Calculated properties

rutile (TiO$_2$), ε_[100] = +1%, uniaxial / PBEsol (remark: without LO-TO splitting) / ω$_{max}$(Γ): 790 cm⁻¹; vs measured: unstrained TiO2 (rutile, P42/mnm): highest zone-centre phonon 24.78 THz (B2g mode, Raman scattering)
Sn$_3$GaHf$_5$ in #193, ε_[1-100] = -1%, uniaxial / PBEsol / atomic volume: 20.1 A^3/atom